Simulation summary

| Crystal | Case | Functional | Remark | Thermochemical reaction threshold ΔE(0 K) [eV] |
|---|---|---|---|---|
| the gas-phase dissociative electron attachment e⁻ + YCl3(NCMe) → YCl2(NCMe) + Cl⁻ | NCMe: acetonitrile | CCSD(T)//ωB97X-D3(BJ) | not checked against measurements | 1.74 |
| gas-phase dissociative ionization e⁻ + TeH(hmds) → Te(hmds) + H⁺ + 2 e⁻ | hmds: bis(trimethylsilyl)amido | B2GP-PLYP-D3(BJ)//ωB97X-D3(BJ) | not checked against measurements | 16.04 |
| gas-phase dissociative electron attachment e⁻ + AsH(NEtMe)2 → AsH(NEtMe)⁻ + NEtMe | - | CCSD(T)//ωB97X-D3(BJ) | not checked against measurements | 1.38 |
| gas-phase dissociative electron attachment e⁻ + Ru(CO)(tBu-dad) → Ru(CO) + tBu-dad⁻ | tBu-dad: 1,4-di-tert-butyl-1,4-diazabutadiene | r2SCAN-D4//ωB97X-D3(BJ) | not checked against measurements; a ground state's spin is unsure | 2.63 |
| gas-phase dissociative ionization e⁻ + Co(acac)(CO) → Co(CO)⁺ + acac + 2 e⁻ | acac: acetylacetonato | PBE0-D3(BJ)//ωB97X-D3(BJ) | not checked against measurements | 11.32 |
| the gas-phase dissociative ionization e⁻ + GeCl3(NMe2) → GeCl3 + NMe2⁺ (rearranged) + 2 e⁻ | - | r2SCAN-D4//ωB97X-D3(BJ) | not checked against measurements | 8.74 |
| gas-phase dissociative ionization e⁻ + Mo(CO)4(py) → Mo(CO)3(py) + CO⁺ + 2 e⁻ | py: pyridine | r2SCAN-D4//ωB97X-D3(BJ) | not checked against measurements | 15.52 |
| gas-phase dissociative electron attachment e⁻ + Cu(nacnac)(C2H4) → Cu(C2H4)⁻ (as loosely held pieces) + nacnac | nacnac: N,N'-dimethyl-2,4-pentanediiminato | PBE0-D3(BJ)//ωB97X-D3(BJ) | not checked against measurements | 3.61 |